Within r2SCAN+rVV10, a single Cu adatom on Ta(110) with Si in a quarter of its top layer (remark: the added element's arrangement is assumed) is found to have a distance to the nearest Ta atom (at the easiest hop's saddle) of 2.50 Å, a height above the clean surface's outermost atom (at the easiest hop's saddle) of 1.99 Å, a Bader charge (at the easiest hop's saddle) of -0.39 e and a magnitude of its Hirshfeld spin moment (at the easiest hop's saddle) of 0.00 μB.